Simulation summary

Task: estimate the r2SCAN+rVV10 result for the reaction Si4H10(g) → Si2H5* + Si2H5* (dissociative adsorption; the two halves go to facing atoms of two dimer rows) at whichever two nearby dimer atoms give the lowest path (bare Ge and bare Ge) on clean germanium (001) surface with a 2×1 reconstruction (A = 2.56 nm² per surface cell).
Answer: Si-Ge distance at the transition state (a bond that the reaction forms, shorter of two) 2.70 Å, Si-Ge distance at the transition state (a bond that the reaction forms, longer of two) 2.70 Å, Si-Si distance at the transition state (a bond that the reaction breaks) 2.60 Å and lower bound on the transition state's imaginary frequency 217 cm-1